DFT results

At the PBE+D3(BJ) level, a phosphorus dopant on a sulfur site (PS) in Sn₂SSe₃ (P3m1, #156) (1-in-4 replacement) shows a lattice constant a of 3.839 Å, a lattice constant c of 11.30 Å, a mean distance from the doped site to its 3 nearest neighbours of 2.642 Å and a change in volume per atom of -2.887 %.